DFT results

At the DD-PBE0 on HSE06 geometries level, a Ga(Al)-V(Al) pair in sapphire (Al₂O₃) (charge -1, spin 1, about C1 symmetry, nucleus: Al with 6 O at 1.89 to 1.94 Å, part of the defect, 3.74 Å from the atom with the most spin) (remark: the isotropic part lacks core polarization) shows an a_iso(²⁷Al) of -0.30 MHz and a b(²⁷Al) = (A∥ − A_iso)/2 of 0.29 MHz.

According to r2SCAN on HSE06 geometries, a Ga(Al)-Y(Al) pair in wurtzite AlN (charge +1, spin 1/2, about C1 symmetry, nucleus: Al with 4 N at 1.85 to 1.95 Å, 1.95 Å from the atom with the most spin) (remark: the isotropic part lacks core polarization) has an a_iso(²⁷Al) of -19.5 MHz and a b(²⁷Al) = (A∥ − A_iso)/2 of 0.64 MHz.